First-principles data

Task: estimate the MACE-MPA-0 (machine-learned potential) result for tetragonal YTi2Al4 in I4/mmm.
Answer: lowest zone-center optical phonon frequency (negative if imaginary) 111.4 1/cm

Task: estimate the DFT-LDA result for tetragonal Ti5Se4 in I4/m.
Answer: calculated band gap 0.00 eV

Task: estimate the CHGNet 0.3.0 (machine-learned potential) result for Mn2AlB2 MAB phase (+1% uniaxial strain along [001]).
Answer: total energy per atom referenced to zero strain 0.415 meV/atom and axial stress under uniaxial loading (tensile positive) 1.340 GPa

Task: estimate the DFT (PBEsol) result for Sc6GeTe3Se2 in C2/m.
Answer: lowest zone-center optical phonon frequency (negative if imaginary) 73.67 1/cm